[PBEsol] layered α-LiAlO₂, biaxially strained by +1.6% in the (112̄0) plane, cell otherwise fixed (remark: doubtful): hole eff. mass (directional harmonic avg.) = 1.727 m_e